Relaxed structures from a DFT study of Ti in place of Ga at the 180° domain wall on (21-30) in wurtzite GaN

They can include metastable forms and reference structures, such as a clean host or a free molecule. Learned potentials proposed many of the starting structures, and made any amorphous part.

The defect with the wall at one place (Ga107N108Ti, charge +1), relaxed in r2SCAN+rVV10:
216
Lattice="10.3488 0 0 0 8.4054 0 -0.0001 2.9988 28.1843" pbc="T T T"
N 2.781 0.243 0.39
N 7.955 0.243 0.389
Ga 4.756 0.259 0.396
Ga 9.93 0.259 0.396
N 0.193 2.03 0.741
Ga 2.169 2.012 0.742
N 5.367 2.03 0.742
Ga 7.343 2.012 0.741
N 2.776 5.656 1.442
Ga 4.755 5.661 1.45
N 7.95 5.656 1.44
Ga 9.93 5.66 1.449
Ga 2.147 7.442 1.745
Ga 7.321 7.441 1.744
N 0.208 7.451 1.759
N 5.382 7.451 1.76
Ga 4.732 2.649 2.445
Ga 9.906 2.649 2.444
N 7.965 2.65 2.454
N 2.79 2.65 2.455
N 0.204 4.441 2.803
Ga 2.147 4.446 2.79
N 5.378 4.441 2.804
Ga 7.321 4.446 2.789
N 2.785 8.052 3.489
Ga 4.732 8.055 3.49
N 7.96 8.051 3.488
Ga 9.906 8.055 3.489
N 0.199 1.447 3.838
Ga 2.147 1.444 3.834
N 5.373 1.448 3.839
Ga 7.321 1.443 3.833
N 2.785 5.046 4.535
Ga 4.732 5.047 4.531
N 7.96 5.046 4.532
Ga 9.907 5.047 4.529
N 0.198 6.848 4.874
Ga 2.148 6.849 4.866
N 5.372 6.848 4.875
Ga 7.322 6.848 4.864
N 2.784 2.047 5.574
Ga 4.733 2.046 5.564
N 7.959 2.046 5.571
Ga 9.907 2.046 5.562
N 0.198 3.846 5.919
Ga 2.147 3.847 5.911
N 5.371 3.846 5.922
Ga 7.32 3.846 5.908
N 2.784 7.449 6.61
Ga 4.733 7.448 6.601
N 7.958 7.448 6.607
Ga 9.907 7.449 6.598
Ga 2.145 0.844 6.948
Ga 7.318 0.843 6.945
N 0.196 0.843 6.957
N 5.37 0.844 6.958
Ga 4.733 4.448 7.646
Ga 9.906 4.448 7.638
N 2.783 4.447 7.659
N 7.957 4.446 7.653
N 0.196 6.249 7.995
Ga 2.143 6.25 7.981
N 5.369 6.25 7.997
Ga 7.316 6.248 7.979
N 2.781 1.443 8.694
Ga 4.729 1.446 8.679
N 7.954 1.441 8.689
Ga 9.901 1.445 8.673
N 0.195 3.243 9.037
Ga 2.142 3.24 9.021
N 5.363 3.244 9.044
Ga 7.309 3.239 9.017
Ga 4.732 6.848 9.724
Ga 9.902 6.848 9.716
N 2.787 6.855 9.728
N 7.96 6.852 9.723
N 0.201 8.645 10.069
Ga 2.143 8.647 10.07
N 5.368 8.646 10.077
Ga 7.309 8.644 10.065
Ga 9.888 3.872 10.738
N 2.781 3.843 10.782
N 7.961 3.843 10.763
Ga 4.731 3.852 10.775
N 0.184 5.641 11.086
Ga 2.167 5.64 11.068
N 5.354 5.638 11.089
Ga 7.333 5.635 11.065
N 2.763 9.268 11.8
Ga 4.753 9.281 11.781
N 7.947 9.259 11.783
Ga 9.908 9.254 11.76
N 0.149 2.648 12.142
Ga 2.168 2.628 12.118
N 5.363 2.647 12.142
Ga 7.336 2.626 12.114
N 2.23 6.247 12.924
N 7.411 6.243 12.918
Ga 0.261 6.283 12.908
Ga 5.429 6.26 12.922
Ga 2.851 8.016 13.281
N 4.822 8.033 13.273
Ga 8.008 8.016 13.273
N 9.991 8.039 13.275
Ti 0.256 3.249 13.956
N 7.442 3.248 13.961
N 2.193 3.259 13.994
Ga 5.444 3.255 13.979
N 4.807 5.041 14.29
Ga 8.026 5.047 14.28
N 10.002 5.042 14.286
Ga 2.876 5.069 14.293
Ga 0.292 8.623 14.986
Ga 5.457 8.648 14.982
N 2.229 8.651 14.992
N 7.403 8.652 14.987
N 4.813 2.043 15.33
Ga 8.027 2.038 15.335
N 10.005 2.041 15.325
Ga 2.878 2.029 15.36
N 2.235 5.649 16.026
Ga 5.461 5.649 16.035
N 7.412 5.645 16.017
Ga 0.295 5.659 16.059
Ga 2.879 7.448 16.39
N 4.824 7.449 16.37
Ga 8.04 7.446 16.381
N 9.992 7.449 16.373
Ga 0.294 2.648 17.104
N 2.235 2.643 17.072
Ga 5.461 2.644 17.079
N 7.413 2.641 17.061
Ga 2.877 4.447 17.423
N 4.824 4.445 17.407
Ga 8.041 4.446 17.417
N 9.994 4.444 17.408
Ga 0.286 8.047 18.12
N 2.233 8.048 18.107
Ga 5.459 8.046 18.115
N 7.408 8.046 18.103
Ga 2.874 9.846 18.47
N 4.822 9.848 18.45
Ga 8.042 9.846 18.463
N 9.992 9.847 18.451
N 2.232 5.045 19.143
N 7.407 5.044 19.14
Ga 0.283 5.047 19.16
Ga 5.458 5.046 19.155
Ga 2.871 6.845 19.503
N 4.819 6.846 19.49
Ga 8.043 6.845 19.501
N 9.992 6.846 19.49
Ga 0.282 10.448 20.201
N 2.23 10.448 20.187
Ga 5.457 10.448 20.196
N 7.405 10.448 20.184
Ga 2.869 3.844 20.54
N 4.818 3.844 20.528
Ga 8.042 3.844 20.538
N 9.991 3.843 20.528
Ga 0.281 7.446 21.235
N 2.229 7.446 21.224
Ga 5.455 7.447 21.233
N 7.404 7.446 21.223
Ga 2.868 9.246 21.582
N 4.816 9.247 21.571
Ga 8.041 9.246 21.58
N 9.99 9.246 21.571
Ga 0.28 4.444 22.272
N 2.228 4.445 22.262
Ga 5.454 4.444 22.271
N 7.403 4.444 22.261
Ga 2.867 6.245 22.618
N 4.815 6.244 22.609
Ga 8.041 6.244 22.617
N 9.989 6.244 22.609
Ga 0.277 9.847 23.315
N 2.227 9.848 23.306
Ga 5.452 9.847 23.314
N 7.402 9.847 23.305
N 4.815 3.244 23.648
N 9.989 3.244 23.648
Ga 2.868 3.243 23.651
Ga 8.042 3.243 23.65
Ga 0.279 6.847 24.347
N 2.227 6.843 24.343
Ga 5.453 6.847 24.347
N 7.402 6.843 24.342
Ga 2.868 8.641 24.691
N 4.815 8.645 24.692
Ga 8.042 8.641 24.69
N 9.989 8.644 24.692
Ga 0.279 3.844 25.391
N 2.222 3.849 25.378
Ga 5.453 3.844 25.391
N 7.396 3.849 25.377
Ga 2.868 5.641 25.736
N 4.81 5.64 25.726
Ga 8.043 5.641 25.735
N 9.984 5.64 25.726
N 2.218 9.245 26.422
N 7.393 9.245 26.421
Ga 0.279 9.254 26.436
Ga 5.454 9.254 26.436
Ga 2.845 11.035 26.731
N 4.825 11.04 26.74
Ga 8.02 11.035 26.731
N 9.999 11.04 26.74
Ga 0.258 6.278 27.439
N 2.234 6.26 27.44
Ga 5.432 6.279 27.439
N 7.408 6.26 27.439
Ga 2.845 8.031 27.785
N 4.82 8.048 27.792
Ga 8.019 8.031 27.784
N 9.994 8.047 27.791

The defect with the wall at one place (Ga107N108Ti, charge +1), relaxed in r2SCAN+rVV10:
216
Lattice="10.3488 0 0 0 8.4054 0 -0.0001 2.9988 28.1843" pbc="T T T"
N 2.781 0.243 0.391
N 7.955 0.243 0.39
Ga 4.756 0.26 0.397
Ga 9.93 0.259 0.396
N 0.192 2.03 0.741
Ga 2.168 2.012 0.742
N 5.367 2.03 0.742
Ga 7.343 2.012 0.742
N 2.776 5.656 1.441
Ga 4.755 5.661 1.449
N 7.95 5.656 1.44
Ga 9.93 5.661 1.448
Ga 2.147 7.442 1.745
Ga 7.321 7.442 1.744
N 0.208 7.451 1.759
N 5.382 7.451 1.76
Ga 4.732 2.649 2.445
Ga 9.906 2.649 2.444
N 2.79 2.65 2.456
N 7.965 2.65 2.454
N 0.204 4.441 2.802
Ga 2.147 4.447 2.789
N 5.378 4.442 2.803
Ga 7.321 4.447 2.788
N 2.785 8.051 3.489
Ga 4.732 8.055 3.49
N 7.96 8.051 3.488
Ga 9.906 8.055 3.489
N 0.199 1.447 3.838
Ga 2.147 1.444 3.834
N 5.373 1.448 3.839
Ga 7.321 1.443 3.833
N 2.785 5.047 4.533
Ga 4.732 5.048 4.529
N 7.96 5.046 4.531
Ga 9.907 5.048 4.527
N 0.199 6.848 4.875
Ga 2.148 6.849 4.867
N 5.373 6.849 4.876
Ga 7.322 6.848 4.865
N 2.785 2.046 5.574
Ga 4.734 2.046 5.565
N 7.959 2.046 5.571
Ga 9.908 2.046 5.562
N 0.198 3.846 5.916
Ga 2.147 3.847 5.909
N 5.371 3.846 5.919
Ga 7.32 3.847 5.906
N 2.784 7.449 6.611
Ga 4.733 7.45 6.602
N 7.958 7.449 6.609
Ga 9.907 7.45 6.598
Ga 2.146 0.844 6.948
Ga 7.319 0.843 6.946
N 0.197 0.845 6.958
N 5.37 0.845 6.96
Ga 4.732 4.447 7.642
N 7.957 4.447 7.649
Ga 9.905 4.448 7.633
N 2.783 4.448 7.654
N 0.196 6.247 7.994
Ga 2.146 6.249 7.986
N 5.37 6.248 7.997
Ga 7.318 6.247 7.983
N 2.781 1.445 8.695
Ga 4.732 1.444 8.684
N 7.955 1.444 8.692
Ga 9.903 1.444 8.678
N 0.196 3.246 9.031
Ga 2.143 3.245 9.02
N 5.364 3.247 9.039
Ga 7.31 3.244 9.015
N 2.782 6.846 9.733
Ga 4.731 6.849 9.719
N 7.956 6.845 9.729
Ga 9.902 6.852 9.708
N 0.196 8.649 10.077
Ga 2.144 8.645 10.062
N 5.363 8.648 10.083
Ga 7.309 8.642 10.057
Ga 9.89 3.866 10.73
Ga 4.732 3.845 10.768
N 2.778 3.851 10.776
N 7.958 3.85 10.759
N 0.198 5.645 11.11
N 5.372 5.641 11.114
Ga 7.312 5.644 11.107
Ga 2.142 5.651 11.113
N 7.963 9.243 11.803
Ga 9.892 9.229 11.798
N 2.783 9.254 11.818
Ga 4.733 9.255 11.816
N 0.149 2.644 12.129
Ga 2.172 2.63 12.104
N 5.359 2.637 12.132
Ga 7.335 2.628 12.099
N 2.775 6.259 12.83
Ga 4.756 6.278 12.819
N 7.955 6.26 12.826
Ga 9.917 6.3 12.799
Ga 2.173 8.031 13.174
N 5.363 8.049 13.18
Ga 7.336 8.035 13.167
N 0.193 8.055 13.18
N 7.439 3.24 13.95
Ti 0.256 3.253 13.945
N 2.195 3.249 13.982
Ga 5.442 3.257 13.965
Ga 2.856 5.039 14.33
N 4.824 5.025 14.312
Ga 7.998 5.024 14.309
N 10.03 5.028 14.301
Ga 0.268 8.635 15.032
N 2.241 8.652 15.016
Ga 5.435 8.657 15.025
N 7.421 8.654 15.008
N 4.81 2.049 15.327
Ga 8.029 2.031 15.329
N 10.002 2.047 15.326
Ga 2.879 2.02 15.354
Ga 5.46 5.647 16.028
N 7.409 5.647 16.02
N 2.228 5.651 16.034
Ga 0.293 5.656 16.053
Ga 2.877 7.449 16.383
N 4.818 7.441 16.375
Ga 8.039 7.448 16.375
N 9.985 7.439 16.38
N 2.236 2.645 17.068
Ga 5.461 2.649 17.078
N 7.412 2.643 17.057
Ga 0.295 2.652 17.104
Ga 2.878 4.445 17.43
N 4.824 4.447 17.41
Ga 8.043 4.443 17.422
N 9.993 4.446 17.411
Ga 0.287 8.047 18.126
N 2.232 8.046 18.107
Ga 5.46 8.045 18.12
N 7.407 8.044 18.103
N 4.821 9.848 18.447
N 9.992 9.847 18.45
Ga 2.873 9.845 18.467
Ga 8.04 9.845 18.459
N 2.231 5.046 19.145
N 7.406 5.045 19.141
Ga 0.283 5.047 19.161
Ga 5.457 5.046 19.156
Ga 2.87 6.846 19.505
N 4.818 6.846 19.492
Ga 8.042 6.846 19.501
N 9.992 6.846 19.492
Ga 0.281 10.448 20.2
N 2.23 10.448 20.186
Ga 5.456 10.448 20.195
N 7.405 10.447 20.181
Ga 2.869 3.843 20.541
N 4.817 3.843 20.529
Ga 8.042 3.843 20.538
N 9.991 3.843 20.529
Ga 0.28 7.446 21.237
N 2.229 7.446 21.226
Ga 5.455 7.447 21.235
N 7.403 7.446 21.224
Ga 2.867 9.246 21.581
N 4.816 9.248 21.57
Ga 8.04 9.246 21.579
N 9.99 9.247 21.571
Ga 0.279 4.444 22.273
N 2.228 4.444 22.263
Ga 5.453 4.444 22.272
N 7.402 4.444 22.261
Ga 2.867 6.244 22.619
N 4.815 6.244 22.61
Ga 8.04 6.244 22.617
N 9.989 6.244 22.61
Ga 0.277 9.847 23.315
N 2.227 9.848 23.306
Ga 5.452 9.848 23.314
N 7.402 9.848 23.305
N 4.815 3.244 23.649
N 9.989 3.244 23.649
Ga 2.868 3.243 23.652
Ga 8.042 3.243 23.651
Ga 0.279 6.847 24.348
N 2.227 6.843 24.344
Ga 5.453 6.847 24.348
N 7.401 6.843 24.343
Ga 2.868 8.641 24.691
N 4.815 8.645 24.692
Ga 8.042 8.641 24.69
N 9.989 8.645 24.692
Ga 0.279 3.844 25.391
N 2.222 3.849 25.379
Ga 5.453 3.844 25.391
N 7.396 3.849 25.378
Ga 2.868 5.641 25.737
N 4.81 5.64 25.727
Ga 8.042 5.641 25.736
N 9.984 5.64 25.727
N 2.218 9.245 26.422
N 7.392 9.245 26.421
Ga 0.279 9.254 26.436
Ga 5.454 9.254 26.436
Ga 2.845 11.035 26.732
N 4.825 11.04 26.741
Ga 8.019 11.035 26.731
N 9.999 11.04 26.74
Ga 0.258 6.278 27.439
N 2.233 6.261 27.441
Ga 5.432 6.279 27.439
N 7.408 6.26 27.44
Ga 2.845 8.031 27.785
N 4.82 8.048 27.791
Ga 8.019 8.031 27.783
N 9.994 8.047 27.791

The defect with the wall at one place (Ga107N108Ti, charge +1), relaxed in r2SCAN+rVV10:
216
Lattice="10.3488 0 0 0 8.4054 0 -0.0001 2.9988 28.1843" pbc="T T T"
N 2.784 0.242 0.393
N 7.958 0.243 0.392
Ga 4.759 0.259 0.399
Ga 9.933 0.259 0.399
N 0.196 2.029 0.743
Ga 2.172 2.012 0.744
N 5.37 2.03 0.743
Ga 7.346 2.012 0.743
N 2.779 5.655 1.443
N 7.953 5.656 1.442
Ga 4.759 5.66 1.452
Ga 9.933 5.66 1.451
Ga 2.15 7.441 1.747
Ga 7.324 7.441 1.747
N 0.211 7.45 1.762
N 5.386 7.45 1.762
Ga 4.736 2.648 2.447
Ga 9.91 2.648 2.446
N 2.794 2.65 2.456
N 7.969 2.65 2.456
N 0.208 4.441 2.805
Ga 2.151 4.446 2.792
N 5.382 4.441 2.805
Ga 7.325 4.446 2.791
N 2.789 8.05 3.491
Ga 4.736 8.054 3.493
N 7.964 8.05 3.491
Ga 9.91 8.054 3.492
N 0.203 1.447 3.84
Ga 2.151 1.443 3.835
N 5.377 1.447 3.84
Ga 7.325 1.443 3.834
N 2.789 5.045 4.535
Ga 4.737 5.047 4.532
N 7.964 5.046 4.534
Ga 9.911 5.046 4.531
N 0.203 6.847 4.878
Ga 2.153 6.847 4.869
N 5.377 6.847 4.878
Ga 7.327 6.848 4.868
N 2.789 2.046 5.573
Ga 4.738 2.045 5.566
N 7.964 2.046 5.572
Ga 9.912 2.045 5.564
N 0.202 3.845 5.921
Ga 2.151 3.846 5.911
N 5.376 3.845 5.922
Ga 7.324 3.846 5.909
N 2.788 7.447 6.613
Ga 4.737 7.448 6.604
N 7.963 7.448 6.612
Ga 9.912 7.448 6.603
Ga 2.15 0.843 6.947
Ga 7.323 0.843 6.946
N 0.201 0.843 6.959
N 5.375 0.843 6.959
Ga 4.736 4.447 7.645
Ga 9.91 4.447 7.64
N 2.787 4.446 7.655
N 7.962 4.447 7.652
N 0.201 6.247 8
Ga 2.15 6.247 7.989
N 5.374 6.248 8.001
Ga 7.322 6.248 7.986
N 2.786 1.443 8.692
Ga 4.735 1.443 8.682
N 7.961 1.445 8.69
Ga 9.908 1.443 8.678
N 0.199 3.243 9.039
Ga 2.15 3.243 9.027
N 5.371 3.244 9.042
Ga 7.318 3.244 9.02
N 2.785 6.846 9.737
Ga 4.735 6.848 9.725
N 7.961 6.848 9.733
Ga 9.91 6.847 9.72
N 0.199 8.65 10.077
Ga 2.148 8.647 10.062
Ga 7.316 8.647 10.055
N 5.37 8.65 10.08
Ga 9.899 3.86 10.739
N 2.78 3.84 10.775
Ga 4.733 3.848 10.762
N 7.957 3.846 10.766
N 0.197 5.645 11.124
Ga 2.146 5.642 11.107
N 5.367 5.645 11.123
Ga 7.311 5.646 11.1
Ga 4.736 9.245 11.81
Ga 9.902 9.225 11.797
N 2.789 9.254 11.808
N 7.964 9.256 11.802
Ga 7.311 2.638 12.124
N 0.186 2.64 12.166
Ga 2.161 2.638 12.151
N 5.377 2.642 12.164
N 7.968 6.25 12.844
Ga 9.901 6.27 12.842
N 2.788 6.24 12.855
Ga 4.734 6.252 12.858
Ga 7.337 8.04 13.149
N 0.191 8.042 13.174
Ga 2.178 8.036 13.159
N 5.361 8.039 13.173
N 2.752 3.253 13.879
Ga 4.748 3.274 13.87
N 7.994 3.274 13.852
Ti 9.934 3.264 13.889
N 0.165 5.041 14.234
Ga 2.195 5.039 14.227
N 5.369 5.041 14.22
Ga 7.337 5.061 14.211
Ga 0.276 8.633 15.02
N 2.239 8.641 15.006
Ga 5.435 8.663 15.012
N 7.425 8.656 14.994
Ga 2.853 2.003 15.373
N 4.827 2.03 15.354
Ga 8.018 2.007 15.369
N 10.038 2.035 15.358
N 7.421 5.656 16.047
Ga 0.276 5.671 16.104
N 2.241 5.652 16.054
Ga 5.439 5.657 16.073
Ga 2.88 7.442 16.374
N 4.817 7.449 16.372
Ga 8.043 7.445 16.37
N 9.983 7.452 16.381
N 2.232 2.645 17.075
Ga 5.461 2.647 17.069
Ga 0.302 2.653 17.112
N 7.413 2.654 17.058
Ga 2.877 4.443 17.422
N 4.818 4.439 17.416
N 9.991 4.441 17.422
Ga 8.045 4.454 17.419
N 2.236 8.047 18.103
Ga 0.291 8.054 18.13
Ga 5.462 8.052 18.12
N 7.409 8.051 18.099
Ga 2.878 9.844 18.47
Ga 8.044 9.847 18.466
N 4.826 9.852 18.451
N 9.993 9.85 18.459
N 2.233 5.044 19.145
N 7.407 5.045 19.144
Ga 0.287 5.048 19.172
Ga 5.459 5.046 19.162
Ga 2.871 6.846 19.501
N 4.82 6.847 19.489
Ga 8.042 6.849 19.499
N 9.993 6.848 19.492
Ga 0.284 10.449 20.206
N 2.232 10.448 20.188
Ga 5.457 10.45 20.197
N 7.406 10.451 20.183
Ga 2.87 3.844 20.542
N 4.818 3.845 20.532
Ga 8.043 3.846 20.541
N 9.992 3.844 20.535
Ga 0.282 7.448 21.238
N 2.231 7.447 21.224
Ga 5.456 7.448 21.235
N 7.405 7.448 21.223
Ga 2.869 9.246 21.583
N 4.818 9.248 21.572
Ga 8.042 9.248 21.581
N 9.991 9.247 21.575
Ga 0.281 4.445 22.277
N 2.229 4.445 22.265
Ga 5.455 4.445 22.274
N 7.404 4.445 22.264
Ga 2.868 6.245 22.619
N 4.817 6.245 22.61
Ga 8.042 6.246 22.618
N 9.991 6.245 22.612
Ga 0.279 9.848 23.318
N 2.229 9.848 23.308
Ga 5.453 9.848 23.316
N 7.403 9.848 23.306
Ga 2.87 3.244 23.654
N 4.816 3.245 23.651
Ga 8.044 3.244 23.653
N 9.991 3.244 23.652
Ga 0.281 6.847 24.35
N 2.229 6.843 24.344
Ga 5.455 6.848 24.349
N 7.403 6.843 24.344
Ga 2.87 8.641 24.693
N 4.817 8.645 24.694
Ga 8.044 8.642 24.692
N 9.991 8.645 24.695
Ga 0.281 3.844 25.395
N 2.224 3.849 25.381
Ga 5.455 3.844 25.393
N 7.398 3.849 25.38
Ga 2.87 5.641 25.738
N 4.812 5.641 25.728
Ga 8.045 5.642 25.737
N 9.986 5.64 25.729
N 2.22 9.245 26.424
N 7.395 9.245 26.423
Ga 0.282 9.254 26.439
Ga 5.456 9.254 26.438
Ga 2.848 11.035 26.734
N 4.827 11.04 26.742
Ga 8.022 11.035 26.734
N 10.001 11.039 26.743
Ga 0.26 6.278 27.441
N 2.236 6.26 27.442
Ga 5.434 6.278 27.441
N 7.41 6.26 27.441
Ga 2.848 8.031 27.786
N 4.823 8.047 27.793
Ga 8.022 8.031 27.786
N 9.997 8.047 27.793

The defect with the wall at one place (Ga107N108Ti, charge +1), relaxed in r2SCAN+rVV10:
216
Lattice="10.3488 0 0 0 8.4054 0 -0.0001 2.9988 28.1843" pbc="T T T"
N 2.783 0.243 0.392
N 7.958 0.243 0.392
Ga 4.759 0.259 0.398
Ga 9.933 0.259 0.398
N 0.196 2.029 0.744
Ga 2.172 2.012 0.744
N 5.37 2.029 0.744
Ga 7.346 2.012 0.744
N 2.779 5.656 1.443
N 7.953 5.656 1.443
Ga 4.759 5.66 1.452
Ga 9.933 5.66 1.452
Ga 2.15 7.441 1.747
Ga 7.324 7.442 1.747
N 0.211 7.45 1.761
N 5.386 7.45 1.761
Ga 4.736 2.649 2.447
Ga 9.91 2.648 2.447
N 2.794 2.65 2.457
N 7.969 2.65 2.457
N 0.208 4.441 2.806
Ga 2.151 4.446 2.792
N 5.383 4.441 2.806
Ga 7.326 4.446 2.792
N 2.79 8.051 3.491
Ga 4.737 8.054 3.492
N 7.964 8.051 3.491
Ga 9.911 8.054 3.492
N 0.203 1.447 3.841
Ga 2.152 1.443 3.835
N 5.378 1.447 3.841
Ga 7.326 1.443 3.836
N 2.79 5.046 4.535
Ga 4.737 5.047 4.532
N 7.965 5.046 4.535
Ga 9.912 5.047 4.532
N 0.204 6.848 4.878
Ga 2.154 6.848 4.868
N 5.378 6.848 4.878
Ga 7.328 6.848 4.869
N 2.791 2.046 5.574
Ga 4.739 2.046 5.566
N 7.965 2.046 5.574
Ga 9.913 2.045 5.565
N 0.204 3.845 5.922
Ga 2.153 3.846 5.912
N 5.378 3.846 5.922
Ga 7.326 3.846 5.911
N 2.79 7.448 6.612
Ga 4.739 7.449 6.603
N 7.965 7.449 6.612
Ga 9.913 7.449 6.602
Ga 2.152 0.844 6.949
Ga 7.325 0.844 6.949
N 0.203 0.844 6.961
N 5.377 0.844 6.96
Ga 4.738 4.447 7.645
Ga 9.912 4.448 7.641
N 2.789 4.447 7.655
N 7.965 4.447 7.655
N 0.203 6.248 7.998
Ga 2.152 6.248 7.987
N 5.376 6.248 7.998
Ga 7.324 6.248 7.986
N 2.788 1.444 8.693
Ga 4.738 1.444 8.682
N 7.963 1.445 8.693
Ga 9.91 1.445 8.68
N 0.202 3.245 9.042
Ga 2.153 3.244 9.027
N 5.374 3.245 9.042
Ga 7.321 3.244 9.024
N 2.788 6.848 9.732
Ga 4.737 6.848 9.72
N 7.964 6.848 9.731
Ga 9.911 6.849 9.715
Ga 2.153 8.648 10.066
N 5.374 8.649 10.08
Ga 7.32 8.646 10.064
N 0.202 8.65 10.079
Ga 9.905 3.861 10.743
N 2.785 3.846 10.776
Ga 4.74 3.848 10.765
N 7.962 3.847 10.774
N 0.202 5.65 11.118
Ga 2.151 5.65 11.105
N 5.372 5.649 11.118
Ga 7.316 5.651 11.102
N 2.785 9.246 11.812
Ga 4.738 9.246 11.803
N 7.961 9.245 11.811
Ga 9.902 9.228 11.793
Ga 2.173 2.638 12.143
Ga 7.312 2.633 12.126
N 0.193 2.647 12.172
N 5.374 2.644 12.164
Ga 4.739 6.247 12.849
N 2.789 6.253 12.85
N 7.968 6.253 12.845
Ga 9.905 6.263 12.832
N 0.208 8.046 13.196
Ga 2.154 8.048 13.201
N 5.376 8.043 13.197
Ga 7.315 8.047 13.2
N 2.788 3.243 13.895
Ga 4.741 3.25 13.902
N 8 3.243 13.891
Ti 9.929 3.252 13.903
N 0.178 5.032 14.214
Ga 2.208 5.045 14.212
N 5.364 5.036 14.21
Ga 7.337 5.054 14.202
N 2.775 8.663 14.913
Ga 4.76 8.676 14.91
N 7.961 8.661 14.907
Ga 9.929 8.658 14.908
Ga 2.205 2.029 15.274
N 5.37 2.046 15.26
Ga 7.338 2.014 15.273
N 0.182 2.056 15.26
N 2.236 5.644 16.043
N 7.415 5.642 16.042
Ga 0.276 5.672 16.085
Ga 5.436 5.66 16.059
Ga 2.853 7.418 16.41
N 4.825 7.431 16.394
Ga 8.019 7.413 16.409
N 10 7.436 16.397
Ga 0.275 2.663 17.146
N 2.24 2.651 17.096
Ga 5.437 2.658 17.116
N 7.419 2.652 17.093
Ga 2.874 4.44 17.417
N 4.809 4.447 17.412
Ga 8.042 4.439 17.413
N 9.985 4.448 17.414
Ga 5.457 8.049 18.112
Ga 0.286 8.052 18.12
N 2.225 8.051 18.11
N 7.4 8.052 18.108
Ga 2.872 9.844 18.465
N 4.812 9.843 18.456
Ga 8.04 9.848 18.46
N 9.985 9.842 18.459
N 2.229 5.047 19.141
N 7.404 5.047 19.141
Ga 0.283 5.053 19.168
Ga 5.457 5.051 19.161
Ga 2.869 6.845 19.506
N 4.816 6.849 19.492
Ga 8.04 6.845 19.505
N 9.989 6.85 19.493
Ga 0.281 10.448 20.208
N 2.228 10.447 20.186
Ga 5.456 10.448 20.202
N 7.403 10.447 20.186
Ga 2.866 3.844 20.538
N 4.815 3.844 20.528
Ga 8.038 3.844 20.537
N 9.989 3.844 20.529
Ga 0.279 7.447 21.238
N 2.227 7.447 21.226
Ga 5.453 7.447 21.236
N 7.402 7.447 21.226
Ga 2.866 9.247 21.583
N 4.814 9.248 21.574
Ga 8.039 9.248 21.582
N 9.988 9.247 21.576
Ga 0.278 4.444 22.274
N 2.227 4.444 22.262
Ga 5.452 4.444 22.273
N 7.401 4.444 22.262
Ga 2.866 6.245 22.619
N 4.814 6.244 22.611
Ga 8.039 6.245 22.619
N 9.988 6.244 22.612
Ga 0.277 9.848 23.319
N 2.227 9.848 23.308
Ga 5.451 9.848 23.317
N 7.401 9.848 23.308
N 4.814 3.245 23.65
Ga 2.867 3.244 23.652
Ga 8.041 3.244 23.652
N 9.989 3.244 23.651
Ga 0.279 6.847 24.349
N 2.227 6.843 24.345
Ga 5.453 6.847 24.349
N 7.401 6.843 24.345
Ga 2.868 8.641 24.693
N 4.815 8.644 24.695
Ga 8.042 8.641 24.693
N 9.989 8.644 24.695
Ga 0.279 3.844 25.393
N 2.222 3.849 25.38
Ga 5.454 3.844 25.393
N 7.397 3.849 25.38
Ga 2.869 5.641 25.738
N 4.811 5.64 25.729
Ga 8.043 5.641 25.738
N 9.985 5.64 25.729
N 2.219 9.245 26.424
N 7.394 9.245 26.424
Ga 0.281 9.254 26.439
Ga 5.455 9.254 26.438
Ga 2.847 11.035 26.733
N 4.826 11.039 26.742
Ga 8.021 11.035 26.733
N 10 11.04 26.742
Ga 0.26 6.278 27.441
N 2.235 6.26 27.442
Ga 5.434 6.278 27.441
N 7.41 6.26 27.442
Ga 2.847 8.031 27.786
N 4.822 8.047 27.793
Ga 8.021 8.031 27.787
N 9.996 8.047 27.794
